Simulation summary

r²SCAN predicts that V3Mg4NaO12 (space group I-42d, #122) has a distance between the nearest vanadium and oxygen atoms of 1.71 Å, a distance between the nearest magnesium and oxygen atoms of 2.02 Å and a distance between the nearest sodium and oxygen atoms of 2.35 Å.

r2SCAN+U predicts that LiTlNpCl6 (space group P-31c) has a distance between the nearest lithium and chlorine atoms of 2.60 Å, a distance between the nearest neptunium and chlorine atoms of 2.62 Å and a distance between the nearest thallium and chlorine atoms of 3.20 Å.